r2SCAN with HSE06 band edges gives interstitial O in Y2(CO3)3 (space group I213) a (−1/−2) CTL above the VBM of 4.20 eV and a (−1/−2) CTL below the CBM of 3.53 eV.
hybrid DFT (HSE06) predicts that Se on Al's site in amorphous AlN (mean over sites) (remark: this method missed its lab check in oxides; a learned potential made the glass; only 2 of 6 sites gave a value) has an ε_vert(+3→+2) − E_VBM of 2.11 eV and an E_CBM − ε_vert(+3→+2) of 1.29 eV.
r2SCAN + spin-orbit coupling predicts that Sn2FeHf6 (space group P-62m) has a magnetocrystalline anisotropy coefficient of 0.59 MJ/m³ and a magneto-crystalline anisotropy energy E_MCA of 0.69 meV per magnetic atom.
r2SCAN+rVV10 predicts that the 193Ir Mössbauer spectrum of La6RuIr2Br3 (space group C2/m) has an electric quadrupole splitting at the iridium nucleus of -3.12 mm/s, an Ir-site V_zz of -20.2 ×10²¹ V/m² and an iridium electric field gradient (EFG) asymmetry parameter of 0.15.
r2SCAN+rVV10 with HSE06 band edges predicts that Fm-3m Li2O (111) on a R-3m GeSb2Te4 (0001) substrate (remark: this method missed its lab check) has a conduction band lineup (Li2O measured from GeSb2Te4) of 5.65 eV.
DFT (r2SCAN) gives AuNiF (space group Cmc21) an Au-site V_zz of 34.1 ×10²¹ V/m² and a gold electric field gradient (EFG) asymmetry parameter of 0.45.
r2SCAN + spin-orbit coupling gives IrCo2Ti3 (space group P4/mmm) a μ_orb of Ir (spins ∥ a) of 0.009 μ_B.
r2SCAN+rVV10 predicts that Pnma Ni2Si (100) deposited on I-42d SiO2 (110) has an interfacial dipole shift of -0.78 eV.
DFT (r2SCAN) gives Hg3LiRb2F12 (space group R-3) a CBM effective mass of 20.00 mₑ.
r2SCAN+rVV10 predicts that P-62m SrP(10-10) on Pnma GdScO3(001) has an interfacial dipole shift of 0.23 eV.
DFT (r2SCAN) predicts that AuIrCa4 (space group C2/c) has a magnitude of the Au quadrupole coupling constant of 129 MHz and a highest-frequency Au NQR line of 67.0 MHz.
DFT (r2SCAN) gives Ga2ZnAu2La (space group P-3m1) an Au-site V_zz of 7.21 ×10²¹ V/m² and a gold electric field gradient (EFG) asymmetry parameter of 0.00.